Computed values

With LAK on r2SCAN geometries, we obtain for a Zn atom (bonded to 5 O; 3.67 Å from the defect) at interstitial H (charge +1; as a hydroxyl; nearest metals In at 2.6 Å, In at 2.6 Å, Zn at 2.8 Å, Ga at 3.0 Å and Ga at 3.0 Å) in a-InGaZnO4 (low density, 5.53 g/cc) (remark: such values missed their lab check; a learned potential made the glass) a quadrupole coupling C_Q of ⁶⁷Zn of -12.4 MHz.

Calculations on (tert-butyl)(dimethylamino)dimethylsilane adsorbed on methylated a-SiO2 (SiOCH model) with 2.8 Si-CH3 and 1.4 OH per nm² (1.45 nm² periodic slab model) with ωB97M-V//r2SCAN+rVV10 (remark: not checked against measurements; one patch of a glass that a learned potential made; the slab may have a lower form) yield a molecular adsorption energy (negative if bound) of -0.85 eV.